Calculated properties

Task: estimate the HSE06+D3 result for rock-salt CaTe.
Answer: G (polycrystalline average) 29.4 GPa, polycrystalline elastic modulus E 72.4 GPa, ν_iso 0.231, C11 110 GPa, C12 12.1 GPa and C13 12.1 GPa

Task: estimate the HSE06, corrected for spin-orbit coupling result for half-Heusler HfCoSb.
Answer: E_form -0.60 eV atom⁻¹